[DFT-r2SCAN] TiNb2Mo [F-43m]: density of states within about 0.2 eV of the Fermi energy = 1.467 states/eV per atom, avg. Fermi velocity v_F = 4.591 10⁵ m/s
[vdW-DF] Ba6 In1 Mg2(010) surface [Fmmm], t_film = 14.9 Å: density of states within about 0.2 eV of the Fermi energy = 0.846 states/eV per atom
[DFT (LDA)] Ag5 Pd1 Sn2(11-20) surface [P3m1], t_film = 7.7 Å (remark: doubtful): density of states within about 0.2 eV of the Fermi energy = 0.361 states/eV per atom
[DFT-HSE06] Ca1 Ge2 Rh2(100) surface [I4/mmm], t_film = 4.1 Å: density of states within about 0.2 eV of the Fermi energy = 0.518 states/eV per atom
[DFT-HSE06] Ca1 La2 Te3, (10-10)-oriented film, ~12 Å slab cut parallel to {211} of the cubic parent structure, with Y occupying the outermost La sites: density of states within about 0.2 eV of the Fermi energy = 0.614 states/eV per atom
[DFT-r2SCAN] Pd2 Si1 Y1(100) surface [Pnma], t_film = 10.9 Å: density of states within about 0.2 eV of the Fermi energy = 0.554 states/eV per atom
[DFT-PBEsol] Cu2 O8 Ru3(100) surface [C2/m], t_film = 9.4 Å: density of states within about 0.2 eV of the Fermi energy = 0.674 states/eV per atom, spin polarisation near the Fermi level = -25.15 %, highest spin magnetic moment among all atomic sites = 0.719 Bohr magnetons
[DFT-PBEsol] Co1 Ni2 Pt1(110) surface [P4mm], t_film = 7.4 Å: density of states within about 0.2 eV of the Fermi energy = 1.422 states/eV per atom, spin polarisation near the Fermi level = -63.03 %, highest spin magnetic moment among all atomic sites = 1.960 Bohr magnetons